DFT-r2SCAN run on tetragonal Ca2CoAgN (P4/mmm) finished: second-order elastic constant C11 = 131 GPa, second-order elastic constant C12 = 24.8 GPa, second-order elastic constant C13 = 35.1 GPa, second-order elastic constant C33 = 259 GPa, second-order elastic constant C44 = 33.5 GPa, second-order elastic constant C66 = 24.7 GPa
r2SCAN+U run on orthorhombic Mg2VO2(BO3) (Pbam) finished: second-order elastic constant C11 = 345 GPa, second-order elastic constant C12 = 110 GPa, second-order elastic constant C13 = 79.9 GPa, second-order elastic constant C22 = 376 GPa, second-order elastic constant C23 = 66.2 GPa, second-order elastic constant C33 = 313 GPa
r2SCAN+U run on triclinic AgNi2TeO6 (P1) finished: second-order elastic constant C11 = 262 GPa, second-order elastic constant C12 = 131 GPa, second-order elastic constant C13 = 107 GPa, second-order elastic constant C22 = 244 GPa, second-order elastic constant C23 = 106 GPa, second-order elastic constant C33 = 225 GPa
r2SCAN+U run on La11V12O36 (P1) finished: second-order elastic constant C45 = -6.2 GPa, second-order elastic constant C46 = -3.2 GPa, second-order elastic constant C56 = -1.8 GPa
r2SCAN+rVV10 run on beta-HfNI finished: second-order elastic constant C11 = 178 GPa, second-order elastic constant C12 = 67.6 GPa, second-order elastic constant C13 = 13.3 GPa, second-order elastic constant C33 = 53.3 GPa, second-order elastic constant C44 = 10.9 GPa, second-order elastic constant C14 = 2.6 GPa
DFT-r2SCAN run on cubic Co2P (Fm-3m) finished: second-order elastic constant C11 = 475 GPa, second-order elastic constant C12 = 129 GPa, second-order elastic constant C44 = 100 GPa
DFT-r2SCAN run on tetragonal WRuZn (P4/nmm) finished: second-order elastic constant C11 = 366 GPa, second-order elastic constant C12 = 195 GPa, second-order elastic constant C13 = 163 GPa, second-order elastic constant C33 = 291 GPa, second-order elastic constant C44 = 127 GPa, second-order elastic constant C66 = 143 GPa
DFT-r2SCAN run on Ba2Sc2O5 (C2/c) finished: second-order elastic constant C44 = 40.5 GPa, second-order elastic constant C55 = 46.1 GPa, second-order elastic constant C66 = 38.5 GPa, second-order elastic constant C15 = 16.7 GPa, second-order elastic constant C25 = 9.7 GPa, second-order elastic constant C35 = 18.4 GPa